Within HSE06 on r2SCAN geometries, a Zn atom (bonded to 4 O; 2.76 Å from the defect) at an O vacancy (charge 0; the missing O was bonded to 3 In and 1 Zn; nearest metals In at 1.5 Å, In at 2.0 Å, Zn at 2.8 Å, In at 2.8 Å and In at 3.3 Å) in low-density a-InGaZnO4 model with ρ = 5.24 g·cm⁻³ (remark: such values missed their lab check; a learned potential made the glass) is found to have a ⁶⁷Zn NQCC (C_Q) of 27.4 MHz.